Calculated properties

According to r2SCAN, a (0 0 1)-oriented Bi<sub>2</sub>O<sub>7</sub>Y<sub>2</sub> surface [P2<sub>1</sub>, monoclinic] (top layer O, then Bi, O and O, from the bulk band edges) has an ionization energy of 5.51 eV.
At the HSE06 level, the vacancy–Zn complex (V<sub>Ga</sub>–Zn<sub>Ga</sub>) in GaN (remark: Zn_Ga–v_Ga can rearrange into a lower defect) shows a binding energy for Fermi level in the middle of the gap (energy released on pairing) of -0.09 eV.
According to r²SCAN with HSE06 band edges, substitutional C on the N site in β-N<sub>4</sub>Si<sub>3</sub> (Wyckoff 2c, x = 1/3, y = 2/3, z = 0.25) has an unpaired electron count at charge +1 of 0.00, an unpaired electron count at charge 0 of 1 and an unpaired electron count at charge -1 of 0.00.
According to HSE06, a (1 1 1)-oriented Hf<sub>3</sub>O<sub>8</sub>Si surface [P-43m, cubic] (top layer O, then 3 O and Hf<sub>3</sub>Si, from the bulk band edges) has an ionization energy of 7.92 eV.
According to r²SCAN+rVV10, NbNi<sub>2</sub>Te<sub>3</sub> [P2<sub>1</sub>/m, monoclinic] has an E<sub>exf</sub> of 23.2 meV/Å^2, a per-atom exfoliation energy of 77 meV/atom, a monolayer DOS at E<sub>F</sub> of 0.36 per eV per atom, a monolayer work function of 4.75 eV and a monolayer thickness between outermost atomic centers of 3.88 angstrom.
At the r²SCAN on a learned potential's paths level, migration of the Pb vacancy in ordered PbZr<sub>0.25</sub>Ti<sub>0.75</sub>O<sub>3</sub> [I4mm, tetragonal] (ion charge: 2, path: the easiest) shows a migration energy of 2.73 eV.
According to r²SCAN with HSE06 band edges, N on the W site in N<sub>3</sub>WY [C2/c, monoclinic] has a PL band width W(300 K) for electron capture by the 0 state of 0.52 eV.
At the r²SCAN+rVV10 level, a (1 0 0)-oriented ordered GeTe<sub>0.8</sub>S<sub>0.2</sub> surface [Imm2, orthorhombic] (top layer Ge<sub>5</sub>Te<sub>4</sub>S, then Ge<sub>5</sub>Te<sub>4</sub>S) shows a surface formation energy of 0.46 J/m².
At the r2SCAN level, a (1 1 0)-oriented AlF<sub>3</sub> surface [Pm-3m, cubic] (top layer a half layer of F, then AlF, from the bulk band edges) shows an ionization energy of 12.98 eV.
According to r²SCAN with HSE06 band edges, Ga on Ti's site in LiTiF5 [C2/c] (in the growth that favours it most) (remark: further charges may be stable) has a midgap formation energy of 0.74 eV.
At the r2SCAN level, a (1 1 0)-oriented Ca<sub>2</sub>Ni<sub>3</sub> surface [Cmce, orthorhombic] (top layer Ni, then CaNi) shows a workfunction of 3.29 eV.
At the r²SCAN with HSE06 band edges level, substitutional O on the C site in B<sub>4</sub>C [Cm, monoclinic] (at (0.57, 0, 0.92) on Wyckoff site 2a, growth optimized to form this defect) (remark: further charges may be stable) shows a midgap formation energy of 2.70 eV.
At the r2SCAN level, a substitutionally disordered alloy of (Ti<sub>x</sub>V<sub>1−x</sub>)<sub>2</sub>GeC (x = 0.75) [P6<sub>3</sub>/mmc, hexagonal] shows an atomic volume of 12.8 A^3/atom.
According to r²SCAN+rVV10, a substitutionally disordered alloy of Bi<sub>0.429</sub>Sb<sub>3.571</sub>GeTe<sub>7</sub> [P-3m1, trigonal] has an atomic volume of 31.9 A^3/atom.
According to r²SCAN+rVV10, a (1 0 0)-oriented BiTh surface [Pm-3m, cubic] (top layer a half layer of Th, then Bi) has a surface formation energy of 1.30 J/m².
According to r²SCAN+rVV10, a self-localized electron in GeS<sub>3</sub>Si [P2<sub>1</sub>/c, monoclinic] has a self-trapping energy of 0.08 eV, an energy level below the conduction band minimum of 1.54 eV and a structural distortion energy ΔE<sub>dist</sub> of 1.46 eV.